First-principles data

Calculations on wurtzite ZnS [P63mc] with GGA-PBEsol yield an energy of formation of -0.83 eV per atom. Experiment gives ZnS (sphalerite, F-43m) a formation enthalpy of -206 kJ/mol (298 K).